Relaxed structures from a DFT study of the reaction O-H* + O-Zn(OH)* → (O)2Zn* + H2O (condensation; following O-H* + ZnMe2 → O-ZnMe* + CH4 and then O-ZnMe* + H2O → O-Zn(OH)* + CH4; the grafted Zn is bonded to one O and one OH of the surface) on hydroxylated wurtzite ZnO(0001), with 5.6 bridging OH per nm²

They can include metastable forms and reference structures, such as a clean host or a free molecule. Learned potentials proposed many of the starting structures, and made any amorphous part.

A slab (H12O55Zn49), relaxed in r2SCAN+rVV10 with the first 54 atoms held:
116
Lattice="11.174 0 0 -5.587 9.677 0 0 0 27.5" pbc="T T F"
H 0.863 1.576 6
H 6.45 1.576 6
H 0.863 4.802 6
H 6.45 4.802 6
H 0.863 8.027 6
H 6.45 8.027 6
O 0.86 1.577 6.964
O 6.447 1.577 6.964
O 3.672 3.197 6.997
O 9.259 3.197 6.997
O 0.86 4.803 6.964
O 6.447 4.803 6.964
O -1.915 6.423 6.997
O 3.672 6.423 6.997
O 0.86 8.028 6.964
O 6.447 8.029 6.964
O -1.915 9.648 6.997
O 3.672 9.648 6.997
Zn 4.475 1.585 7.592
Zn 10.062 1.585 7.592
Zn 1.898 3.19 7.626
Zn 7.486 3.19 7.626
Zn -1.112 4.81 7.592
Zn 4.475 4.81 7.592
Zn -3.688 6.416 7.626
Zn 1.898 6.416 7.626
Zn -1.112 8.036 7.592
Zn 4.475 8.036 7.592
Zn -3.688 9.642 7.626
Zn 1.898 9.642 7.626
O 4.606 1.587 9.586
O 10.193 1.587 9.586
O 1.752 3.179 9.559
O 7.339 3.179 9.559
O -0.981 4.812 9.586
O 4.606 4.812 9.586
O 1.752 6.405 9.559
O 7.339 6.405 9.559
O -0.981 8.038 9.586
O 4.606 8.038 9.586
O -3.836 9.63 9.559
O 1.752 9.63 9.559
Zn 3.638 3.2 10.166
Zn 9.225 3.2 10.166
Zn -1.949 6.425 10.166
Zn 3.638 6.425 10.166
Zn -1.949 9.651 10.166
Zn 3.638 9.651 10.166
Zn 0.864 1.565 10.272
Zn 6.451 1.565 10.272
Zn 0.864 4.791 10.272
Zn 6.451 4.79 10.272
Zn 0.864 8.016 10.272
Zn 6.451 8.016 10.272
O 3.621 3.163 12.13
O 9.17 3.235 12.144
O 3.562 6.394 12.142
O -1.984 6.458 12.148
O -1.984 9.626 12.141
O 3.646 9.66 12.109
O 0.876 1.59 12.2
O 6.476 1.613 12.206
O 6.468 4.78 12.23
O 0.876 8.023 12.248
O 6.434 7.978 12.202
O 0.881 4.79 12.258
Zn 4.588 1.556 12.731
Zn 10.145 1.622 12.69
Zn -1.043 4.84 12.73
Zn 4.562 4.791 12.705
Zn 4.535 8.012 12.691
Zn 7.4 0.002 12.836
Zn -1.022 8.042 12.816
Zn -3.845 9.614 12.823
Zn 1.822 3.159 12.91
Zn 7.366 6.393 12.93
Zn 7.37 3.184 13.016
Zn 1.768 6.413 12.966
O 10.164 1.695 14.616
O 4.505 4.757 14.637
O 4.457 7.999 14.62
O 4.611 1.469 14.664
O -1.031 4.944 14.684
O 7.532 0.089 14.761
O -0.997 8.089 14.79
O -3.959 9.579 14.767
O 1.883 3.101 14.913
O 7.327 6.398 14.91
O 7.41 3.208 15.012
O 1.738 6.402 15.052
Zn 3.495 0.018 15.236
Zn 9.387 0.035 15.263
Zn 3.699 6.37 15.348
Zn 3.793 3.091 15.364
Zn -1.858 3.281 15.355
Zn 0.772 4.673 15.403
Zn -1.963 6.492 15.403
Zn 0.722 1.554 15.539
Zn 6.223 7.978 15.501
Zn 0.932 8.213 15.464
Zn 6.26 4.763 15.582
Zn 6.318 1.433 15.753
O 10.956 0.001 16.683
O 5.315 3.086 16.734
O -0.22 3.331 16.677
O 5.283 6.374 16.703
O 0.588 9.429 16.981
O 3.124 0.242 17.25
O -1.647 6.859 17.381
H -3.36 9.588 17.386
Zn -0.996 8.673 17.476
H 10.707 0.062 17.61
H -0.293 3.481 17.624
H 5.12 2.982 17.669
H 5.143 6.383 17.653
H -2.414 6.671 17.929

A slab (H10O54Zn49), relaxed in r2SCAN+rVV10 with the first 54 atoms held:
113
Lattice="11.174 0 0 -5.587 9.677 0 0 0 27.5" pbc="T T F"
H 0.863 1.576 6
H 6.45 1.576 6
H 0.863 4.802 6
H 6.45 4.802 6
H 0.863 8.027 6
H 6.45 8.027 6
O 0.86 1.577 6.964
O 6.447 1.577 6.964
O 3.672 3.197 6.997
O 9.259 3.197 6.997
O 0.86 4.803 6.964
O 6.447 4.803 6.964
O -1.915 6.423 6.997
O 3.672 6.423 6.997
O 0.86 8.028 6.964
O 6.447 8.029 6.964
O -1.915 9.648 6.997
O 3.672 9.648 6.997
Zn 4.475 1.585 7.592
Zn 10.062 1.585 7.592
Zn 1.898 3.19 7.626
Zn 7.486 3.19 7.626
Zn -1.112 4.81 7.592
Zn 4.475 4.81 7.592
Zn -3.688 6.416 7.626
Zn 1.898 6.416 7.626
Zn -1.112 8.036 7.592
Zn 4.475 8.036 7.592
Zn -3.688 9.642 7.626
Zn 1.898 9.642 7.626
O 4.606 1.587 9.586
O 10.193 1.587 9.586
O 1.752 3.179 9.559
O 7.339 3.179 9.559
O -0.981 4.812 9.586
O 4.606 4.812 9.586
O 1.752 6.405 9.559
O 7.339 6.405 9.559
O -0.981 8.038 9.586
O 4.606 8.038 9.586
O -3.836 9.63 9.559
O 1.752 9.63 9.559
Zn 3.638 3.2 10.166
Zn 9.225 3.2 10.166
Zn -1.949 6.425 10.166
Zn 3.638 6.425 10.166
Zn -1.949 9.651 10.166
Zn 3.638 9.651 10.166
Zn 0.864 1.565 10.272
Zn 6.451 1.565 10.272
Zn 0.864 4.791 10.272
Zn 6.451 4.79 10.272
Zn 0.864 8.016 10.272
Zn 6.451 8.016 10.272
O 3.592 3.177 12.134
O 9.181 3.199 12.119
O -2.028 6.425 12.098
O 3.564 6.417 12.147
O -1.967 9.622 12.126
O 3.614 9.671 12.136
O 0.893 1.552 12.237
O 6.48 1.609 12.228
O 0.901 4.792 12.239
O 6.443 4.785 12.218
O 6.44 8.028 12.214
O 0.898 8.036 12.254
Zn 4.568 1.567 12.691
Zn 10.154 1.615 12.723
Zn -1.04 4.829 12.66
Zn 4.544 4.803 12.708
Zn -1.035 7.991 12.712
Zn 4.54 8.03 12.708
Zn 7.391 0.005 12.901
Zn 1.79 3.166 12.937
Zn 7.346 6.408 12.91
Zn -3.774 9.598 12.919
Zn 7.396 3.219 12.97
Zn 1.764 6.406 12.983
O 4.567 1.515 14.625
O 4.455 4.782 14.639
O -1.041 4.9 14.553
O -1.039 7.886 14.631
O 4.464 8.052 14.64
O 10.17 1.69 14.665
O 7.434 0.091 14.923
O 7.26 6.4 14.857
O -3.711 9.539 14.909
O 1.8 3.096 14.97
O 7.436 3.26 14.959
O 1.719 6.423 15.068
Zn 9.352 0.051 15.321
Zn 3.726 3.125 15.336
Zn -1.79 9.56 15.339
Zn 0.787 1.441 15.432
Zn -1.82 3.314 15.426
Zn -2.042 6.322 15.435
Zn 3.679 6.416 15.36
Zn 0.759 8.188 15.384
Zn 6.323 1.66 15.531
Zn 0.683 4.712 15.484
Zn 6.234 4.816 15.571
Zn 6.249 7.984 15.563
O 10.968 0.028 16.653
O 5.315 3.112 16.675
O 5.258 6.408 16.695
O -0.304 9.35 16.807
O -0.438 3.722 16.853
H -0.833 4.451 17.37
O -1.751 6.254 17.357
Zn -1.019 7.839 17.445
H 10.886 0.145 17.603
H 5.223 3.004 17.626
H 5.197 6.406 17.654

A slab (H10O54Zn49), relaxed in r2SCAN+rVV10 with the first 54 atoms held:
113
Lattice="11.174 0 0 -5.587 9.677 0 0 0 27.5" pbc="T T F"
H 0.863 1.576 6
H 6.45 1.576 6
H 0.863 4.802 6
H 6.45 4.802 6
H 0.863 8.027 6
H 6.45 8.027 6
O 0.86 1.577 6.964
O 6.447 1.577 6.964
O 3.672 3.197 6.997
O 9.259 3.197 6.997
O 0.86 4.803 6.964
O 6.447 4.803 6.964
O -1.915 6.423 6.997
O 3.672 6.423 6.997
O 0.86 8.028 6.964
O 6.447 8.029 6.964
O -1.915 9.648 6.997
O 3.672 9.648 6.997
Zn 4.475 1.585 7.592
Zn 10.062 1.585 7.592
Zn 1.898 3.19 7.626
Zn 7.486 3.19 7.626
Zn -1.112 4.81 7.592
Zn 4.475 4.81 7.592
Zn -3.688 6.416 7.626
Zn 1.898 6.416 7.626
Zn -1.112 8.036 7.592
Zn 4.475 8.036 7.592
Zn -3.688 9.642 7.626
Zn 1.898 9.642 7.626
O 4.606 1.587 9.586
O 10.193 1.587 9.586
O 1.752 3.179 9.559
O 7.339 3.179 9.559
O -0.981 4.812 9.586
O 4.606 4.812 9.586
O 1.752 6.405 9.559
O 7.339 6.405 9.559
O -0.981 8.038 9.586
O 4.606 8.038 9.586
O -3.836 9.63 9.559
O 1.752 9.63 9.559
Zn 3.638 3.2 10.166
Zn 9.225 3.2 10.166
Zn -1.949 6.425 10.166
Zn 3.638 6.425 10.166
Zn -1.949 9.651 10.166
Zn 3.638 9.651 10.166
Zn 0.864 1.565 10.272
Zn 6.451 1.565 10.272
Zn 0.864 4.791 10.272
Zn 6.451 4.79 10.272
Zn 0.864 8.016 10.272
Zn 6.451 8.016 10.272
O 3.589 3.179 12.115
O -1.985 6.454 12.131
O -1.971 9.656 12.138
O 3.702 9.658 12.122
O 0.851 1.604 12.179
O 6.546 1.592 12.202
O 9.186 3.236 12.187
O 3.568 6.351 12.177
O 0.913 8.017 12.226
O 6.415 7.96 12.178
O 0.84 4.839 12.253
O 6.428 4.756 12.27
Zn 4.63 1.612 12.632
Zn -0.991 8.035 12.726
Zn 4.53 7.982 12.728
Zn -3.887 9.619 12.737
Zn 10.163 1.624 12.805
Zn 4.522 4.746 12.825
Zn -1.056 4.857 12.808
Zn 1.868 9.637 12.83
Zn 1.768 3.19 12.877
Zn 7.369 6.4 12.881
Zn 7.387 3.181 13.024
Zn 1.77 6.417 13.019
O 4.773 1.591 14.55
O -0.924 1.685 14.739
O 4.503 7.891 14.657
O -0.952 8.163 14.67
O -3.924 9.528 14.654
O 1.737 3.182 14.814
O 4.448 4.568 14.803
O -1.128 5.036 14.775
O 7.339 6.42 14.845
O 2.06 9.645 14.757
Zn 3.535 0.117 14.891
O 7.387 3.19 15.113
O 1.724 6.439 15.111
Zn 3.919 9.657 15.289
Zn 3.577 2.884 15.44
Zn -1.793 3.276 15.433
Zn 0.716 4.721 15.444
Zn 6.307 4.852 15.422
Zn 3.696 6.294 15.405
Zn -1.978 6.689 15.435
Zn 6.483 1.395 15.529
Zn 6.297 7.993 15.516
Zn 0.851 8.263 15.542
Zn 0.973 1.487 15.726
O 2.965 1.372 16.645
O 5.347 6.223 16.725
O 5.463 9.559 16.676
O -0.223 3.448 16.78
O 5.989 0.011 16.875
O -2.122 7.796 17.149
Zn 4.164 0.02 17.253
H 5.314 9.512 17.624
H -0.326 3.658 17.712
H 5.252 6.115 17.675
H -2.77 7.522 17.806

A slab (H10O54Zn49), relaxed in r2SCAN+rVV10 with the first 54 atoms held:
113
Lattice="11.174 0 0 -5.587 9.677 0 0 0 27.5" pbc="T T F"
H 0.863 1.576 6
H 6.45 1.576 6
H 0.863 4.802 6
H 6.45 4.802 6
H 0.863 8.027 6
H 6.45 8.027 6
O 0.86 1.577 6.964
O 6.447 1.577 6.964
O 3.672 3.197 6.997
O 9.259 3.197 6.997
O 0.86 4.803 6.964
O 6.447 4.803 6.964
O -1.915 6.423 6.997
O 3.672 6.423 6.997
O 0.86 8.028 6.964
O 6.447 8.029 6.964
O -1.915 9.648 6.997
O 3.672 9.648 6.997
Zn 4.475 1.585 7.592
Zn 10.062 1.585 7.592
Zn 1.898 3.19 7.626
Zn 7.486 3.19 7.626
Zn -1.112 4.81 7.592
Zn 4.475 4.81 7.592
Zn -3.688 6.416 7.626
Zn 1.898 6.416 7.626
Zn -1.112 8.036 7.592
Zn 4.475 8.036 7.592
Zn -3.688 9.642 7.626
Zn 1.898 9.642 7.626
O 4.606 1.587 9.586
O 10.193 1.587 9.586
O 1.752 3.179 9.559
O 7.339 3.179 9.559
O -0.981 4.812 9.586
O 4.606 4.812 9.586
O 1.752 6.405 9.559
O 7.339 6.405 9.559
O -0.981 8.038 9.586
O 4.606 8.038 9.586
O -3.836 9.63 9.559
O 1.752 9.63 9.559
Zn 3.638 3.2 10.166
Zn 9.225 3.2 10.166
Zn -1.949 6.425 10.166
Zn 3.638 6.425 10.166
Zn -1.949 9.651 10.166
Zn 3.638 9.651 10.166
Zn 0.864 1.565 10.272
Zn 6.451 1.565 10.272
Zn 0.864 4.791 10.272
Zn 6.451 4.79 10.272
Zn 0.864 8.016 10.272
Zn 6.451 8.016 10.272
O 3.619 3.162 12.122
O 9.173 3.23 12.139
O 3.543 6.413 12.142
O -1.975 9.634 12.142
O 3.675 9.658 12.092
O 0.889 1.575 12.212
O 6.478 1.606 12.217
O 6.44 4.779 12.217
O -1.999 6.459 12.188
O 0.854 7.993 12.232
O 6.448 8.003 12.203
O 0.904 4.801 12.259
Zn 10.155 1.617 12.692
Zn -1.013 4.824 12.686
Zn 4.531 4.8 12.717
Zn 4.546 8.008 12.701
Zn 1.828 9.633 12.741
Zn 4.571 1.568 12.765
Zn -1.016 8.075 12.814
Zn 1.828 3.158 12.918
Zn 7.294 6.39 12.924
Zn -3.813 9.614 12.886
Zn 7.368 3.213 12.979
Zn 1.769 6.429 13.031
O 10.153 1.685 14.619
O 4.443 4.786 14.624
O 4.523 7.982 14.62
O 2.013 9.606 14.645
O 4.629 1.487 14.69
O -1.004 4.913 14.655
O -0.994 8.067 14.838
O -3.866 9.553 14.836
O 1.854 3.09 14.914
O 7.287 6.348 14.923
O 7.412 3.223 14.995
Zn -2.017 6.48 15.012
O 1.702 6.453 15.121
Zn 3.826 9.673 15.265
Zn 6.561 1.47 15.381
Zn 3.76 3.13 15.443
Zn -1.841 3.276 15.374
Zn 0.799 4.692 15.435
Zn 3.679 6.401 15.374
Zn -2.005 9.664 15.435
Zn 0.734 1.519 15.496
Zn 6.251 7.966 15.572
Zn 0.839 8.333 15.616
Zn 6.095 4.658 15.765
O 10.943 0.022 16.667
O -0.247 3.393 16.698
O 5.266 6.396 16.718
O 6.243 0.176 16.875
O 5.031 3.292 16.936
O 3.371 0.423 17.375
Zn 5.009 1.487 17.438
H 10.731 0.067 17.604
H 2.514 0.789 17.613
H -0.335 3.497 17.649
H 5.13 6.3 17.665

A slab (H10O54Zn49), relaxed in r2SCAN+rVV10 with the first 54 atoms held:
113
Lattice="11.174 0 0 -5.587 9.677 0 0 0 27.5" pbc="T T F"
H 0.863 1.576 6
H 6.45 1.576 6
H 0.863 4.802 6
H 6.45 4.802 6
H 0.863 8.027 6
H 6.45 8.027 6
O 0.86 1.577 6.964
O 6.447 1.577 6.964
O 3.672 3.197 6.997
O 9.259 3.197 6.997
O 0.86 4.803 6.964
O 6.447 4.803 6.964
O -1.915 6.423 6.997
O 3.672 6.423 6.997
O 0.86 8.028 6.964
O 6.447 8.029 6.964
O -1.915 9.648 6.997
O 3.672 9.648 6.997
Zn 4.475 1.585 7.592
Zn 10.062 1.585 7.592
Zn 1.898 3.19 7.626
Zn 7.486 3.19 7.626
Zn -1.112 4.81 7.592
Zn 4.475 4.81 7.592
Zn -3.688 6.416 7.626
Zn 1.898 6.416 7.626
Zn -1.112 8.036 7.592
Zn 4.475 8.036 7.592
Zn -3.688 9.642 7.626
Zn 1.898 9.642 7.626
O 4.606 1.587 9.586
O 10.193 1.587 9.586
O 1.752 3.179 9.559
O 7.339 3.179 9.559
O -0.981 4.812 9.586
O 4.606 4.812 9.586
O 1.752 6.405 9.559
O 7.339 6.405 9.559
O -0.981 8.038 9.586
O 4.606 8.038 9.586
O -3.836 9.63 9.559
O 1.752 9.63 9.559
Zn 3.638 3.2 10.166
Zn 9.225 3.2 10.166
Zn -1.949 6.425 10.166
Zn 3.638 6.425 10.166
Zn -1.949 9.651 10.166
Zn 3.638 9.651 10.166
Zn 0.864 1.565 10.272
Zn 6.451 1.565 10.272
Zn 0.864 4.791 10.272
Zn 6.451 4.79 10.272
Zn 0.864 8.016 10.272
Zn 6.451 8.016 10.272
O 3.611 3.164 12.113
O 9.232 3.188 12.126
O -2.039 6.409 12.149
O -1.987 9.621 12.119
O 3.611 9.67 12.141
O 0.899 1.546 12.206
O 6.484 1.603 12.234
O 0.908 4.836 12.234
O 6.409 4.783 12.213
O 3.563 6.401 12.16
O 0.91 8.046 12.242
O 6.424 8.036 12.213
Zn 4.556 1.559 12.721
Zn -1 4.808 12.664
Zn -1.011 8.029 12.663
Zn 4.522 8.026 12.715
Zn 10.19 1.58 12.76
Zn 4.511 4.776 12.771
Zn 1.799 3.165 12.879
Zn 7.416 3.234 12.892
Zn 7.258 6.405 12.885
Zn -3.794 9.62 12.942
Zn 1.809 9.673 12.936
Zn 1.772 6.445 13.026
O 4.577 1.445 14.637
O -0.981 4.888 14.618
O -0.989 7.889 14.598
O 4.453 8.009 14.647
O -0.895 1.616 14.694
O 4.426 4.714 14.702
O 1.796 3.152 14.818
O 7.556 3.343 14.862
Zn -2.08 6.388 14.929
O 7.223 6.367 14.893
O -3.751 9.505 14.899
O 7.448 0.09 14.959
O 1.71 6.49 15.122
Zn 9.384 0.025 15.344
Zn 6.44 1.781 15.328
Zn -1.729 3.231 15.354
Zn 0.808 4.723 15.411
Zn 3.679 6.379 15.385
Zn -1.875 9.473 15.389
Zn 3.688 3.039 15.451
Zn 6.222 7.996 15.576
Zn 0.68 8.269 15.593
Zn 0.933 1.505 15.67
Zn 6.18 4.693 15.681
O 5.536 2.974 16.73
O -0.2 3.455 16.743
O 5.262 6.349 16.73
O 5.379 9.627 16.706
O -0.531 9.244 16.879
O 2.804 1.821 17.059
Zn 4.783 1.348 17.312
H -0.389 3.665 17.662
H 5.146 6.3 17.683
H 5.297 9.586 17.663
H 2.453 2.374 17.766

A slab (H10O54Zn49), relaxed in r2SCAN+rVV10 with the first 54 atoms held:
113
Lattice="11.174 0 0 -5.587 9.677 0 0 0 27.5" pbc="T T F"
H 0.863 1.576 6
H 6.45 1.576 6
H 0.863 4.802 6
H 6.45 4.802 6
H 0.863 8.027 6
H 6.45 8.027 6
O 0.86 1.577 6.964
O 6.447 1.577 6.964
O 3.672 3.197 6.997
O 9.259 3.197 6.997
O 0.86 4.803 6.964
O 6.447 4.803 6.964
O -1.915 6.423 6.997
O 3.672 6.423 6.997
O 0.86 8.028 6.964
O 6.447 8.029 6.964
O -1.915 9.648 6.997
O 3.672 9.648 6.997
Zn 4.475 1.585 7.592
Zn 10.062 1.585 7.592
Zn 1.898 3.19 7.626
Zn 7.486 3.19 7.626
Zn -1.112 4.81 7.592
Zn 4.475 4.81 7.592
Zn -3.688 6.416 7.626
Zn 1.898 6.416 7.626
Zn -1.112 8.036 7.592
Zn 4.475 8.036 7.592
Zn -3.688 9.642 7.626
Zn 1.898 9.642 7.626
O 4.606 1.587 9.586
O 10.193 1.587 9.586
O 1.752 3.179 9.559
O 7.339 3.179 9.559
O -0.981 4.812 9.586
O 4.606 4.812 9.586
O 1.752 6.405 9.559
O 7.339 6.405 9.559
O -0.981 8.038 9.586
O 4.606 8.038 9.586
O -3.836 9.63 9.559
O 1.752 9.63 9.559
Zn 3.638 3.2 10.166
Zn 9.225 3.2 10.166
Zn -1.949 6.425 10.166
Zn 3.638 6.425 10.166
Zn -1.949 9.651 10.166
Zn 3.638 9.651 10.166
Zn 0.864 1.565 10.272
Zn 6.451 1.565 10.272
Zn 0.864 4.791 10.272
Zn 6.451 4.79 10.272
Zn 0.864 8.016 10.272
Zn 6.451 8.016 10.272
O 9.225 0.005 12.148
O 3.587 3.157 12.108
O 9.241 3.236 12.147
O 3.593 6.361 12.144
O -2.011 6.483 12.144
O -1.938 9.63 12.115
O 0.868 1.572 12.204
O 6.527 1.597 12.222
O 0.847 4.79 12.238
O 6.419 4.766 12.211
O 6.389 7.967 12.179
O 0.901 8.041 12.32
Zn 4.595 1.589 12.676
Zn 4.512 8.011 12.72
Zn -3.816 9.586 12.743
Zn 10.169 1.621 12.803
Zn 4.535 4.734 12.798
Zn -1.057 4.88 12.777
Zn -1.04 8.045 12.811
Zn 7.444 0.024 12.936
Zn 1.799 3.165 12.922
Zn 7.427 3.235 12.912
Zn 1.801 6.353 12.913
Zn 7.32 6.386 12.891
O 4.718 1.506 14.581
O 4.326 7.957 14.64
O -3.807 9.375 14.632
O 4.4 4.571 14.718
O -1.118 5.118 14.709
O -0.966 1.687 14.755
O 7.187 6.316 14.832
O -0.966 8.115 14.834
O 1.756 3.142 14.875
O 7.52 3.294 14.885
O 7.496 0.052 15.036
O 1.74 6.333 14.997
Zn 0.93 8.072 15.093
Zn 3.616 0.074 15.267
Zn 0.94 1.382 15.447
Zn 6.462 1.726 15.393
Zn -1.78 3.36 15.417
Zn 0.681 4.682 15.446
Zn 3.688 6.256 15.364
Zn -2.155 6.644 15.413
Zn 9.533 0.003 15.471
Zn 6.154 7.903 15.469
Zn 3.644 2.871 15.602
Zn 6.192 4.715 15.583
O 2.802 1.234 16.696
O 5.509 3.01 16.708
O 5.206 6.259 16.723
O 5.598 9.514 16.698
O -0.489 3.853 16.876
O -2.83 7.638 17.169
Zn -3.745 9.383 17.265
H -0.131 3.154 17.432
H 5.483 2.907 17.663
H 5.049 6.351 17.666
H -3.294 6.981 17.7
